| Compound | Symmetry | Method | Result |
|---|---|---|---|
| ZnNiCoNb | F4̄3m | r2SCAN | shortest Co–Zn distance 2.57 Å; shortest Nb–Co distance 2.57 Å; shortest Nb–Ni distance 2.57 Å |
| ZnIrRhSc | F4̄3m | r2SCAN | shortest Rh–Zn distance 2.69 Å; shortest Sc–Ir distance 2.69 Å; shortest Sc–Rh distance 2.69 Å |